{"formula": "fluorinated m-HfO2(001) with 7.6 bridging F/nm²", "case": "surface Hf atom (bonded to 4 O and 2 F, and to F of the adsorbate; 1.1 Å below the adsorbate-free surface's top heavy atom) beside reacted hexafluoroacetylacetone (enol) (split into C5HF6O2 (on Hf) and H (on O)), coverage 0.95 per nm²", "xc": "r²SCAN on r²SCAN+rVV10 geometries", "remark": "one of several forms of this termination; the surface is metastable, as it has a lower form; other products may be lower", "ground-state Bader charge of Hf [e]": 2.65, "final-state Bader charge of Hf, including the core-hole charge [e]": 2.83}